Simulation summary

At the r2SCAN level, Nb2NiGa3 in P63/mmc shows a nearest neighbours (Ni–Ga) of 2.45 Å and a nearest neighbours (Nb–Nb) of 2.82 Å. At the r2SCAN level, ZrFeGa in Imma shows a nearest neighbours (Fe–Fe) of 2.54 Å, a nearest neighbours (Fe–Ga) of 2.56 Å and a nearest neighbours (Zr–Fe) of 2.94 Å. At the r2SCAN level, Nb2Co in I4/mcm, tetragonal shows a nearest neighbours (Co–Co) of 2.50 Å and a nearest neighbours (Nb–Co) of 2.60 Å. At the r2SCAN level, YbAu3Ga7 in R-3c, rhombohedral shows a nearest neighbours (Au–Ga) of 2.59 Å and a nearest neighbours (Yb–Ga) of 3.24 Å. At the r2SCAN level, Pd2AuAl3 in P4/mmm, tetragonal shows a nearest neighbours (Pd–Al) of 2.63 Å and a nearest neighbours (Au–Al) of 2.75 Å. At the r2SCAN level, Na3Eu2(BO3)3 in Amm2 shows a nearest neighbours (B–O) of 1.37 Å, a nearest neighbours (Na–O) of 2.31 Å and a nearest neighbours (Eu–O) of 2.36 Å. According to r2SCAN, Pu2Pt2Sn in P4/mbm, tetragonal has a nearest neighbours (Pt–Pt) of 2.82 Å, a nearest neighbours (Pu–Pt) of 2.86 Å and a nearest neighbours (Pt–Sn) of 3.05 Å. According to r2SCAN+U, CoCrTeO6 in P-31c has a nearest neighbours (Cr–O) of 1.92 Å, a nearest neighbours (Te–O) of 1.93 Å and a nearest neighbours (Co–O) of 2.12 Å.